First-principles data

Q: What does DFT-r2SCAN give for rhombohedral sodium titanium oxide (NaTiO2) [R3m, #160]?
A: The energy of formation is -2.64 eV per atom.